First-principles data

Q: What does r2SCAN on r2SCAN+rVV10 geometries give for an O atom (bonded to N) of gaseous tricarbonyl(nitrosyl)cobalt (Co(CO)3(NO)) (isolated molecule)?
A: The O Bader charge (ground state) is -0.48 e and the O Bader charge (core-hole state, incl. hole charge) is -0.38 e.

Q: What does r²SCAN give for the point defect Au_{Si} in α-quartz SiO2 [P3221, No. 154] (net spin 0 μB at charge -1 and 1 μB at charge -2) (remark: a lower electronic state was found; such values missed their lab check)?
A: The E_rel (q = -1, from the q = -2 geometry) is 1.71 eV and the E_rel (q = -2, from the q = -1 geometry) is 2.16 eV.

Q: What does scalar-relativistic ωB97M-V give for the Nb–Pd pair (neutral atoms, isolated) (lowest electronic state found, relative to the separate atoms) (remark: not checked against measurements)?
A: The pair interaction energy at an interatomic distance of 0.3 Å is 11100.7 eV, the pair interaction energy at an interatomic distance of 0.35 Å is 7611.2 eV, the pair interaction energy at an interatomic distance of 0.4 Å is 5305.8 eV, the pair interaction energy at an interatomic distance of 0.45 Å is 3739.7 eV, the pair interaction energy at an interatomic distance of 0.5 Å is 2724.1 eV and the pair interaction energy at an interatomic distance of 0.6 Å is 1553.6 eV.

Q: What does PBEsol + Landauer transport give for bcc-Mo(001)/O/bcc-Mo(001) with an interfacial O areal density of 28.5 nm⁻² (listed from the bottom up, close-packed rows parallel) (remark: the same calculation in r2SCAN missed its lab check on sharp joins of pure metals; an idealized interface; a lower structure may exist)?
A: The specific resistance of the spin-up channel is 15.4 fΩ m² and the spin-down specific resistance is 14.2 fΩ m².

Task: estimate the r²SCAN result for the N_O defect in amorphous InGaZnO4 (at an O site originally bonded to Ga at 1.92 Å, Zn at 1.94 Å, Zn at 1.99 Å, Zn at 2.06 Å) (remark: a learned potential made the glass; not checked against measurements, and a related check on crystals missed; one site in one model).
Answer: reaction energy for filling the oxygen vacancy with ½N2 (charge state 0 → -1, Fermi level at the CBM, negative if favorable) -0.40 eV and reaction energy for filling the oxygen vacancy with ½N2 (charge state +2 → -1, Fermi level at the CBM, negative if favorable) -0.52 eV

Task: estimate the PBE0-D3(BJ) result for the gas-phase reaction Si(SiMe3)Cl3 → SiCl3 + SiMe3.
Answer: Si-Si distance to the leaving ligand in the reactant 2.339 Å, cumulative Wiberg-Mayer bond order of the leaving ligand to the remaining fragment 0.85, relaxed force constant of the bond that breaks 168 N/m, QTAIM charge of the leaving ligand in the reactant 0.60 e and electronic dissociation energy with fragments kept at their geometries in the reactant 345 kJ/mol

Q: What does ωB97M-V/SMD//B3LYP-D4 with 12 explicit outer waters give for the reaction of [B(OH)3] with C2H4O2 in water to give [B(C2H3O2)(OH)2] and H2O (ligand, in any protonation state: acetate) (remark: not checked against measurements, and ωB97M-V/SMD's mean absolute error on binding constants is 1.8 log units)?
A: The decadic logarithm of Keq at 25 °C is -4.9 and the standard reaction free energy ΔG° at 25 °C is 28.1 kJ/mol.

Task: estimate the r²SCAN result for Ge on C's site next to N on C's site in C [Fd-3m] (charge -1) (remark: such values missed their lab check).
Answer: initial-state C 1s BE shift vs. the perfect crystal (avg. of 2 atoms, 2.8 Å from defect center) -1.29 eV, C 1s XPS binding energy shift from the pristine host (initial-state approximation, one atom 2.9 Å away from the defect center) -0.86 eV, initial-state C 1s core-level binding energy shift relative to the pristine crystal, averaged over 2 atoms at 3.0 Å from the defect center (lower value of 2 inequivalent site types at that distance) -0.80 eV, C 1s BE shift vs. defect-free bulk in the initial-state approximation (single atom 3.0 Å from the defect centre, higher-valued of 2 environments at this distance) -0.64 eV, C 1s XPS binding energy shift from the pristine host (initial-state approximation, one atom 3.1 Å away from the defect center) -1.09 eV and C 1s XPS binding energy shift from the pristine host (initial-state approximation, one atom 4.2 Å away from the defect center) -1.07 eV

Q: What does BEEF-vdW on rescaled rev-vdW-DF2 geometries give for Pd substituting for one Si atom at a depth of 4.4 Å in Si-terminated tetragonal MoSi2(112) (remark: the same calculation in rev-vdW-DF2 missed its lab check on pure metals)?
A: The E_sub (Pd replacing Si, solid Pd and Si as references) is 2.35 eV.

Q: What does rev-vdW-DF2 on r2SCAN+rVV10 geometries give for the reaction Si-H + H2O → Si-OH + H2 of one molecule with one Si-H bond in hydrogenated amorphous silicon nitride (SiN:H) with 20% H (modelled as Si44N62H26) (at one 1.48 Å bond picked for a low transition state, with the attacked Si bonded to 1 H and 3 N, and the leaving H to 1 Si) (remark: barely checked against measurements; the glass is a bond-switching model; other bonds change too; probably about 0.2 eV too low, to judge by coupled cluster on molecules)?
A: The TS energy (relative to the isolated molecule and bare glass) is 1.03 eV and the reaction barrier measured from the molecule's most stable state beside the bond is 1.81 eV.

Task: estimate the optB88-vdW//rev-vdW-DF2 result for C2H4(ads) on Al3Ti(110) with Al termination (remark: the same calculation in rev-vdW-DF2 missed its lab check).
Answer: adsorption energy (negative values indicate binding) -0.50 eV and formation energy ΔEf with respect to gaseous CH4 and H2 1.81 eV

Q: What does B2GP-PLYP-D3(BJ)//ωB97X-D3(BJ) give for the gas-phase dissociative ionization e⁻ + MoCl(NCMe) → Mo(NCMe)⁺ (rearranged) + Cl + 2 e⁻ (NCMe: acetonitrile) (remark: not checked against measurements; a ground state's spin is unsure)?
A: The thermochemical onset at 0 K is 10.08 eV.

Task: estimate the r²SCAN result for an O atom (neighbours In at 2.09 Å (which has 6 O), In at 2.14 Å (4 O), In at 2.19 Å (6 O), In at 2.38 Å (6 O); 3.1 Å from the defect) at an O vacancy (charge +1; the missing O was bonded to 4 In; nearest metals In at 1.7 Å, In at 2.2 Å, In at 2.3 Å, In at 2.4 Å and Zn at 3.7 Å) in a-InGaZnO (In:Ga:Zn = 5:1:6) (remark: a learned potential made the glass; it may ionize in a larger cell; this form is never the stable one in HSE06).
Answer: l = 0 component of the spin population in the atom's PAW augmentation sphere 0.005 electrons and spin-up minus spin-down p occupancy of the atom's PAW sphere 0.031 electrons

Task: estimate the transition-state theory on rev-vdW-DF2//r2SCAN+rVV10 (no better than guessing on published processes) result for the initial uptake of tricarbonyl(2,3-dimethylbutadiene)ruthenium with no inhibitor on bare Co(0001) versus methylated amorphous SiO2 (a model of SiOCH), with 2.8 Si-CH3 and 1.4 OH per nm² (precursor at 10 Pa) (remark: this method missed its lab check on sticking probabilities; first steps on ideal surfaces, not a film's selectivity; one patch of a glass that a learned potential made; the limits are for a further step that takes 1 s or no time; the slab may have a lower form; this approach missed its lab check on selectivity; uptake on Co(0001) may be too high; uptake on SiOCH may be too low).
Answer: minimum log10 ratio of the uptake rate on Co(0001) to that on SiOCH at 250 °C 12.6, minimum log10 ratio of the uptake rate on Co(0001) to that on SiOCH at 350 °C 11.6, upper end of the range of log10(rate on Co(0001) / rate on SiOCH) for uptake at 250 °C 15.0 and upper end of the range of log10(rate on Co(0001) / rate on SiOCH) for uptake at 350 °C 14.0

Q: What does LC-ωPBE-D3(BJ)/SMD//B3LYP-D4 give for the aqueous oxidation of the Si-H bond of Si(OH)F2-H by peracetic acid (3 further explicit waters, etchant at 1 mol/L, multistep oxidation) (remark: this method missed its lab check; the change with temperature is unreliable)?
A: The log10 of the Eyring rate constant per bond (s⁻¹) at 80 °C and 1 M etchant is -3.6.

Q: What does LAK on r2SCAN geometries give for heavily doped InGaZnO4 (R3m) in which 3.1×10²¹ niobium atoms per cm³ replace 25% of the zinc atoms (crystal with Ga and Zn in separate layers, periodic array of neutral dopants, at the undoped r2SCAN lattice, no spin-orbit coupling) (remark: not checked against measurements; the valence band edge is ill-defined)?
A: The mean energy of the lowest majority-spin Nb d level in the conduction band (above the valence band edge) is 3.01 eV, the bottom of the lowest majority-spin Nb d level in the conduction band (above the valence band edge) is 2.85 eV, the top of the lowest majority-spin Nb d level in the conduction band (above the valence band edge) is 3.14 eV, the lowest majority-spin Nb d-level occupancy in the CB is 100 % and the share on Nb of the lowest majority-spin Nb d level in the conduction band is 78 %.

Task: estimate the ωB97M-V//ωB97X-D3(BJ) result for the gas-phase dissociative electron attachment e⁻ + ReO2Cl → ReO2⁻ + Cl (remark: not checked against measurements).
Answer: thermochemical onset at 0 K 2.17 eV

Q: What does B3LYP-D4/C-PCM give for the intermediate (IM) on the aqueous-phase pathway for B–N bond breaking by H3PO4 in the B(OH)2-NHSiH3 cluster model of SiBN (3 further explicit waters, etchant at 1 mol/L, associative path; at this point: adduct)?
A: The distance between the central B and the leaving N is 1.651 Å.

Q: What does HSE06 give for a nearest-neighbor Vac_{N}–H_{i} pair in 2H-AlN (charge +1, spin 1/2, about C1 symmetry, nucleus: Al with 1 H at 1.76 Å and 3 N at 1.84 to 1.88 Å, 3.37 Å from the atom with the most spin) (remark: this charge is never the stable one)?
A: The ²⁷Al nuclear quadrupole coupling constant (NQCC) is 16.9 MHz, the quadrupolar asymmetry parameter ηQ is 0.33, the Voronoi atomic spin population ρ is 0.013 electrons, the local s-channel spin population (PAW-sphere projection) is 0.002 electrons, the site-projected net spin of p character (PAW sphere) is 0.003 electrons and the d-orbital spin population in the atom's PAW sphere is 0.005 electrons.

Task: estimate the RPBE//r2SCAN+rVV10 result for the reaction HCl(g) → HCl(surface, split or whole) on 4H-SiC(0001), with one H on each top Si atom, after adsorbing 4.1 HCl per nm² (0.98 nm² cell) (remark: r2SCAN+rVV10 missed its lab check on metals; a rebuilt layer, which a real surface needn't reach; on the hexagonally stacked one of this polytype's two terraces).
Answer: mean energy change of the reaction on going from zero to this coverage -0.17 eV and interval-averaged reaction energy (coverage from 3.1/nm² to the current coverage) -0.37 eV

Task: estimate the optB88-vdW//r2SCAN+rVV10 result for the reaction Si-H* + MoO2Cl2 → Si-Cl* + MoHO2Cl at a full inhibitor layer of butylphosphonic acid (bound by BuPO3H2 + H* → PC4H10O3* + H2; 5.1 per nm²) on H-terminated Si(100)-(2×1), one H per surface dimer atom (1.18 nm² cell) (remark: not checked against measurements; a higher saddle may lie on the way; from a constrained structure, not a true saddle; the true top may be higher).
Answer: ΔETS (vs. separated reactants) 2.38 eV, ETS − EIS, with the adsorbed state as initial state (IS) 2.83 eV and shift of the transition-state energy by the inhibitor, inhibited less uninhibited surface, each at its best site 1.92 eV

Task: estimate the optB88-vdW//rev-vdW-DF2 result for the elementary step cyclo-CH(SiH2)CHCHCHCH* → (Cp)* + SiH2* on the Si termination of PtSi(011) (cell axes b < a < c) (remark: not checked against measurements).
Answer: reaction energy E_rxn, non-interacting separate adsorbates 0.63 eV

Q: What does ωB97M-V//ωB97X-D3(BJ) give for gaseous TaF4(NHMe2) (name: (dimethylamine)tetrafluorotantalum) (remark: not checked against measurements)?
A: The adiabatic EA with the anion optimized to a complex of weakly interacting fragments is 1.03 eV.

Q: What does transition-state theory on r2SCAN+rVV10 give for the reaction O-H* + ZrCl4 → O-ZrCl3* + HCl (first ligand exchange) on hydroxyl-covered β-Ga2O3(010) surface bearing 5.8 terminal and 5.8 bridging OH groups nm⁻² (1.37 nm² cell) (remark: this method missed its lab check on barriers; other bonds change too; the products lie above the transition state)?
A: The log10 of the surface reaction rate constant in s⁻¹, starting from the adsorbed state, at 100 °C is 2.1, the log10 of the surface reaction rate constant in s⁻¹, starting from the adsorbed state, at 200 °C is 4.3, the log10 of the surface reaction rate constant in s⁻¹, starting from the adsorbed state, at 300 °C is 5.7 and the log10 of the surface reaction rate constant in s⁻¹, starting from the adsorbed state, at 400 °C is 6.7.

Q: What does HSE06 ΔSCF on r2SCAN geometries give for an O atom (neighbours Ga at 1.90 Å (which has 4 O), Ga at 1.92 Å (5 O), In at 2.07 Å (5 O)) in amorphous In-Ga oxide (In:Ga = 1:1) (defect-free, quenched sample 1) (remark: not checked against measurements; a learned potential made the glass)?
A: The O 1s core-level binding energy shift relative to the O average in the defect-free film is -0.01 eV.

Q: What does LAK on r2SCAN geometries give for an In atom (bonded to 5 O; 3.41 Å from the defect) at interstitial H (charge +1; as a hydroxyl; nearest metals In at 2.6 Å, In at 2.7 Å, In at 2.8 Å, In at 2.9 Å and In at 3.1 Å) in amorphous In2O3 (remark: such values missed their lab check, which had only other elements; a learned potential made the glass)?
A: The indium-115 quadrupolar coupling C_Q is -140 MHz.

Task: estimate the RPBE//rev-vdW-DF2 result for CH3I on tetragonal WSi2(112) with Si termination (remark: the same calculation in rev-vdW-DF2 missed its lab check).
Answer: adsorption energy (negative values indicate binding) -0.01 eV and reaction energy to form it from the gases CH4, HI and H2 0.72 eV

Q: What does r2SCAN+rVV10 give for tetragonal (P4mm) PbTiO3(001) sandwiched between short-circuited Pt(001) electrodes (17 cation planes thick, ending in TiO2, fcc Pt strained to fit the film, abrupt single-domain model, with Nb in place of all the outermost cations at its top interface, polarized away from the top interface, planes counted from the interface that the polarization points away from) (remark: not checked against measurements)?
A: The layer-averaged cation Bader charge (cation layer 7) is 2.28 e, the layer-averaged cation Bader charge (cation layer 8) is 1.43 e, the layer-averaged cation Bader charge (cation layer 9) is 2.28 e, the layer-averaged cation Bader charge (cation layer 10) is 1.42 e, the layer-averaged cation Bader charge (cation layer 11) is 2.28 e and the layer-averaged cation Bader charge (cation layer 12) is 1.42 e.

Task: estimate the transition-state theory on optB88-vdW//r2SCAN+rVV10 result for the reaction [C5H7O2]* + Hf(NMe2)4 → NMe2* + [C5H7O2]Hf(NMe2)3* (Hf(NMe2)4 = tetrakis(dimethylamido)hafnium) at a full inhibitor layer of acetylacetone (enol) (bound by Hacac + OH* → C5H7O2* + H2O; 2.8 per nm²) on w-CoO(0001) with a bridging OH density of 5.7 × 10¹⁴ cm⁻² (Co native oxide model) (1.40 nm² cell, gas at 10 Pa) (remark: not checked against measurements; a higher saddle may lie on the way; a surface atom is drawn up, over an unknown barrier; an unconfirmed saddle; other bonds change too; this method nearly closes the oxide's gap; with estimated vibrations).
Answer: log10 of the net rate per site in s⁻¹ at 150 °C, ignoring competing reactions -34.9, log10 of the net rate per site in s⁻¹ at 250 °C, ignoring competing reactions -29.3 and log10 of the net rate per site in s⁻¹ at 350 °C, ignoring competing reactions -25.4

Task: estimate the a collision-limit estimate on r2SCAN-D4//PBE0-D3(BJ) result for the gas-phase reaction IrCp(CO)(PF3) → IrCp(PF3) + CO (remark: not checked against measurements).
Answer: log10 of the upper limit to the high-pressure-limit rate constant (s⁻¹) at 200 °C -15.5, log10 of the upper limit to the high-pressure-limit rate constant (s⁻¹) at 300 °C -9.6 and log10 of the upper limit to the high-pressure-limit rate constant (s⁻¹) at 400 °C -5.4

Q: What does r2SCAN+rVV10//rev-vdW-DF2 give for H2(ads) + Cl(ads) → HCl(ads) + H(ads) on Al/Rh-terminated RhAl(110) (remark: not checked against measurements)?
A: The reaction energy E_rxn, non-interacting separate adsorbates is 1.28 eV.

Task: estimate the r²SCAN result for the point defect Si_{i} in NbSi2 [P6222, No. 180] (remark: this method missed its lab check on diffusion in compounds).
Answer: migration barrier in the basal plane 0.58 eV, activation enthalpy of diffusion perpendicular to c, ΔHf + ΔHm, at stoichiometry and 300 °C 3.74 eV, migration barrier along c 0.58 eV and activation energy for diffusion along c (formation + migration), stoichiometric crystal at 300 °C 3.74 eV